Formula & Symmetry & Case & Method & Result \\
\hline
alpha-cristobalite SiO$_2$ & No. 96 & Sb on the Si site, 1 in 8 & PBEsol+D3 & net spin moment of the cell 1 μB; largest spin moment on one atom 0.193 μB \\
Al2 N1 P1(11$\bar{2}$0) slab & No. 156 & 8.7 Å film & HSE06 hybrid DFT & calculated smallest direct gap 1.958 eV \\